compound & space group & case & theory & remark & result \\
\hline
Ba3Mn2O5 & Immm & - & DFT (r2SCAN) & not the ground state & electronic density of states near the Fermi level (within about 0.2 eV) 0.136 states/eV per atom; spin polarisation near the Fermi level 19.71 %; maximum local spin moment 3.200 Bohr magnetons \\
rhombohedral Au$_2$Zn$_3$ & R-3m, #166 & - & rMS-RPBEl & - & electronic density of states near the Fermi level (within about 0.2 eV) 0.209 states/eV per atom \\
Nb2NiSi2 & Immm & - & DFT (r2SCAN) & - & electronic density of states near the Fermi level (within about 0.2 eV) 0.263 states/eV per atom; free-carrier plasma energy averaged over all directions 2.672 eV; direction-averaged resistivity scaling figure of merit (ρ$_{0λ}$) 29.37 10⁻¹⁶ Ω m² \\
orthorhombic TiHg & Pmma, #51 & - & optB86b-vdW & - & electronic density of states near the Fermi level (within about 0.2 eV) 0.911 states/eV per atom; average band velocity magnitude at E$_F$ 2.767 10⁵ m/s; spin polarisation near the Fermi level -15.60 %; maximum local spin moment 0.884 Bohr magnetons \\
tetragonal ordered Ga$_{0.6}$Al$_{0.4}$Bi & I-4m2, #119 & - & vdW-DF2 & - & electronic density of states near the Fermi level (within about 0.2 eV) 0.155 states/eV per atom \\
hexagonal ZrPtSn & P-62m, #189 & - & HSEsol & doubtful: the average over energy may be far from the value at the Fermi level itself, and can even change the other way & electronic density of states near the Fermi level (within about 0.2 eV) 0.428 states/eV per atom \\
trigonal ScPd$_2$Mg$_2$ & P-3m1, #164 & lattice fixed to that of ScPd$_2$In$_2$ & DFT (r2SCAN) & - & electronic density of states near the Fermi level (within about 0.2 eV) 0.543 states/eV per atom; free-carrier plasma energy averaged over all directions 5.102 eV; ω$_p$ (basal plane) 5.015 eV; unscreened plasma frequency along c 5.271 eV; direction-averaged resistivity scaling figure of merit (ρ$_{0λ}$) 12.06 10⁻¹⁶ Ω m²; ab-plane ρ × λ 13.00 10⁻¹⁶ Ω m² \\
cubic ScNi$_5$ & F-43m, #216 & - & PBEsol+SOC & - & electronic density of states near the Fermi level (within about 0.2 eV) 1.447 states/eV per atom \\
HfMnAu4 & C2/m & +4.5% shear strain between [010] and [100] & DFT (PBEsol) & - & electronic density of states near the Fermi level (within about 0.2 eV) 0.385 states/eV per atom; spin polarisation near the Fermi level 31.21 %; maximum local spin moment 3.997 Bohr magnetons; energy relative to the unstrained structure 8.709 meV/atom; shear component of the stress tensor 3.607 GPa \\
monoclinic Sc$_2$Ti$_4$C$_3$ & C2/m, #12 & - & DFT (r2SCAN) & - & electronic density of states near the Fermi level (within about 0.2 eV) 0.627 states/eV per atom \\
orthorhombic Ni$_5$Al$_3$ & Cmmm, #65 & - & LDA (VWN) & - & electronic density of states near the Fermi level (within about 0.2 eV) 0.415 states/eV per atom \\
orthorhombic Ti$_2$NbMoN$_2$ & Imm2, #44 & lattice fixed to that of Ti$_2$VMoN$_2$ & DFT (PBEsol) & - & electronic density of states near the Fermi level (within about 0.2 eV) 0.550 states/eV per atom; free-carrier plasma energy averaged over all directions 3.067 eV; direction-averaged resistivity scaling figure of merit (ρ$_{0λ}$) 16.40 10⁻¹⁶ Ω m² \\
tetragonal TiZr$_2$Si$_2$ & P4/mbm, #127 & - & SOGGA11 & - & electronic density of states near the Fermi level (within about 0.2 eV) 1.056 states/eV per atom \\
WC-type MoN & P-6m2 & - & hybrid DFT (HSE06) & - & electronic density of states near the Fermi level (within about 0.2 eV) 0.418 states/eV per atom; average band velocity magnitude at E$_F$ 8.264 10⁵ m/s \\
orthorhombic ordered W$_{1.5}$Mo$_{0.5}$Ru & Cmmm, #65 & - & DFT (r2SCAN) & - & electronic density of states near the Fermi level (within about 0.2 eV) 0.764 states/eV per atom \\
cubic Hf$_3$ZrCN$_3$ & Pm-3m, #221 & - & DFT (LDA) & - & electronic density of states near the Fermi level (within about 0.2 eV) 0.269 states/eV per atom \\
hexagonal Mo$_3$Rh$_2$Ni & P-6m2, #187 & - & WC & - & electronic density of states near the Fermi level (within about 0.2 eV) 0.946 states/eV per atom \\
tetragonal LaNiSi & I4$_1$md, #109 & - & rev-vdW-DF2 & - & electronic density of states near the Fermi level (within about 0.2 eV) 0.760 states/eV per atom \\
ZrWAg & P4/nmm & - & WC & - & electronic density of states near the Fermi level (within about 0.2 eV) 0.643 states/eV per atom \\
SrRhAl4Si2 & P4/mmm & - & rev-vdW-DF2 & - & electronic density of states near the Fermi level (within about 0.2 eV) 0.215 states/eV per atom \\
Sc4AuZn3 & P4/mmm & - & AM05 & - & electronic density of states near the Fermi level (within about 0.2 eV) 0.761 states/eV per atom \\
tetragonal Mg$_6$CuAg & I4/mmm, #139 & - & DFT (r2SCAN) & - & electronic density of states near the Fermi level (within about 0.2 eV) 0.301 states/eV per atom \\
tetragonal SrAlSi & P4/nmm, #129 & - & DFT (r2SCAN) & - & electronic density of states near the Fermi level (within about 0.2 eV) 0.618 states/eV per atom; free-carrier plasma energy averaged over all directions 4.227 eV; ω$_p$ (basal plane) 4.767 eV; unscreened plasma frequency along c 2.856 eV; direction-averaged resistivity scaling figure of merit (ρ$_{0λ}$) 15.18 10⁻¹⁶ Ω m²; ab-plane ρ × λ 12.37 10⁻¹⁶ Ω m² \\
trigonal Ga$_2$Al$_2$N$_3$P & P3m1, #156 & - & LAK & - & electronic density of states near the Fermi level (within about 0.2 eV) 0.027 states/eV per atom \\